## 4H-carborundum, iron atom occupying a silicon lattice site, polytype 4H, site Si_h, defect charge q = 0, directional avg.
PBEsol (partly with r²SCAN force constants) + T-matrix and Boltzmann transport results
remark: the same calculation in r2SCAN missed its lab check; from a small supercell, whose images affect the defect strongly
κ_lat(300 K) at a defect concentration of 1×10¹⁷ cm⁻³: 425 W/mK
lattice thermal conductivity (LTC) with 1 × 10^18 defects/cm^3 at T = 300 K: 419 W/mK
lattice thermal conductivity κl (300 K, 1e19 defects/cm³): 373 W/mK
phonon thermal conductivity at 300 K and a defect density of 1 × 10²⁰ cm⁻³: 237 W/mK
phonon thermal conductivity at 300 K and a defect density of 1 × 10²¹ cm⁻³: 110 W/mK